{"formula": "amorphous InGaZnO4 surface carrying 6.9 × 10¹⁴ OH/cm²", "case": "band of the antisymmetric C-H stretch of CH3 bonded to N (the lower in wavenumber of 2 such; 2 modes per cell) at the reacting site before the step O-H* + O-SiMe2(NMe2)* → (O)2SiMe2* + HNMe2 (earlier: SiMe2(NMe2)2 binds at O-H and loses NMe2 as HNMe2), computational cell 1.2 nm² in area", "xc": "rev-vdW-DF2", "remark": "not checked against measurements; one small patch, and a learned potential made the glass", "IR intensity per cell with the field normal to the surface [km/mol]": 14}
{"formula": "α-cristobalite SiO2(101) with 4.9 single silanols per nm²", "case": "band of the Zr-O stretch of OH bonded to Zr (mixed with the bend of OH bonded to Zr; 2 modes per cell) at the reacting site before the step Zr-O-H* + HfCl4 → Zr-O-HfCl3* + HCl (earlier: ZrCl4 binds at O-H and loses Cl as HCl, then H2O replaces the grafted group's Cl with OH, releasing HCl (three times)), 1.6 nm² cell", "xc": "DFT (PBEsol)", "remark": "not checked against measurements; less sure, as it couples to atoms that were held", "IR intensity per cell with the field normal to the surface [km/mol]": 13}
{"formula": "bare (-111) surface of monoclinic HfO2", "case": "band of the symmetric C-H stretch of CH3 bonded to N (the higher in wavenumber of 2 such; 2 modes per cell) at the reacting site after the step SiMe2(NMe2)2 → SiMe2(NMe2)* + NMe2*, computational cell 1.3 nm² in area", "xc": "DFT (PBEsol)", "remark": "not checked against measurements; the product may have lower forms", "IR intensity per cell with the field normal to the surface [km/mol]": 30}
{"formula": "otherwise H-passivated (111) surface of Si", "case": "band of the symmetric Si-H stretch of SiH2 bonded to Cl and Si (one mode per cell) at the reacting site after the step SiH2Cl2(g) → SiH2Cl* + Cl* (at two neighbouring top atoms (bare Si and bare Si)), computational cell 1.2 nm² in area", "xc": "r2SCAN+rVV10", "remark": "not checked against measurements; the product may have lower forms", "IR intensity per cell with the field normal to the surface [km/mol]": 5.1}
{"formula": "β-Si3N4(0001) with 6.0 NH2 and 6.0 NH per nm²", "case": "band of the antisymmetric deformation of CH3 bonded to C (mixed with the bend of CH bonded to two C and Ru; 3 modes per cell) at the reacting site after the step N-H* + Ru(EtCp)(dmpd) → N-Ru(EtCp)* + Hdmpd (dmpd = 2,4-dimethylpentadienyl), 1.5 nm² cell", "xc": "rev-vdW-DF2", "remark": "not checked against measurements; the product may have lower forms", "IR intensity per cell with the field normal to the surface [km/mol]": 7.2}